First-principles data

MS-B86bl run on CuInBi (P6₃mc, No. 186) finished: average DOS within approximately ±0.2 eV of the Fermi level = 0.448 states/eV per atom
HISS run on V₂O (P3̄m1, No. 164) finished: volume = 10.1 Å³ per atom
PET-OMat-S+D3(BJ) (machine-learned potential) run on CsBrF₆ (R3̄m, No. 166), +1.5% biaxial strain parallel to (112̄0) finished: strain energy Es = 0.551 meV per atom, average in-plane normal stress (+ tensile, − compressive) = 0.304 GPa
PET-OMAD-S (machine-learned potential) run on CsTlCu₂BrCl₃ (P1, No. 1) finished: formation energy = -0.93 eV per atom